Simulation summary

[B3LYP-D4/C-PCM] second transition state in the aqueous cleavage of the Si-N bond of Si(OSiH3)(NH2)2-NHSiH3 (a cluster model of silicon oxynitride) by OH⁻ with N(CH3)4⁺, 3 further explicit waters, etchant at 1 mol/L, its parts already together, associative path; at this point: H transfer: Si-N distance (bond to the leaving group) = 1.964 Å, magnitude of the imaginary frequency = 1058 cm-1
[HSE06] baddeleyite-type HfO2, S(O)–Zr(Hf) center, charge +1, spin 1/2, on the O site with 3 Hf at a mean 2.08 Å, about C1 symmetry, nucleus: O with 3 Hf at 2.06 to 2.23 Å and 1 S at 2.35 Å, 2.35 Å from the atom with the most spin (remark: this charge is never the stable one): isotropic ¹⁷O hyperfine coupling a = -53.2 MHz, axial ¹⁷O hyperfine coupling b (A∥ = a + 2b) = -45.8 MHz, quadrupole coupling eQVzz/h of ¹⁷O = -3.17 MHz, field-gradient asymmetry η = 0.31, net spin on the atom (in its Voronoi cell) = 0.272 electrons, net s spin on the atom (in its PAW sphere) = 0.008 electrons
[optB88-vdW on rev-vdW-DF2 geometries] bare tetragonal SrTiO3(001), TiO2-ended, ordered monolayer of the phosphonic acid C18H39O3P (R-PO(OH)2 → RPO3H* + H*, R = octadecyl, H* on a surface anion), 3.3 molecules per nm², 1 per cell (remark: not checked against measurements): reaction energy per molecule (from the uncoated surface and the gas, negative if favourable) = -5.35 eV
[LDA] anatase-phase TiO2 in which 2 In and 1 Mo replace Ti atoms in a cell of 16 formula units, most stable of the configurations tested, unstressed P-4m2 structure, axes as in ideal anatase with a ≤ b (remark: the same calculation in PBEsol on the r2SCAN+rVV10 structure missed its lab check): optical permittivity along a = 6.51, optical permittivity along b = 6.51, optical permittivity along c = 5.96
[r²SCAN+rVV10] individual Si atom on the (110) surface of Ag: distance to the nearest Ag atom (at its lowest site) = 2.54 Å, height above the clean surface's outermost atom (at its lowest site) = 0.99 Å, Bader charge (at its lowest site) = 0.13 e, magnitude of its Hirshfeld spin moment (at its lowest site) = 0.00 μB
[PBEsol on r²SCAN+rVV10 geometries] (100) 180° DW in the tetragonal phase of Pb0.667Sr0.333TiO3, 180-site random alloy, single realization (remark: not checked against measurements; its three steps pass no Sr): mean barrier for the wall to move one step, held flat = 30 mJ/m²
[rev-vdW-DF2] adsorbed HCOO on Me-amd-precovered (2.4 nm⁻²) Ru(10-15), 1.69 nm² cell, Me-amd: N,N'-dimethylacetamidinate (remark: this method missed its lab check on clean surfaces): formation energy (against H2O(g), CH4(g) and H2(g)) = 0.58 eV
[HSE06 on r²SCAN geometries] Sb-site-doped InSb (F-43m) with 4.5×10²⁰ P atoms per cm³ (3.12% of that sublattice), ordered neutral dopants, r2SCAN+rVV10 lattice parameters of the pristine host, spin-orbit coupling neglected (remark: this method missed its lab check): calculated change in the band gap on doping (between the host-like band edges) = -0.070 eV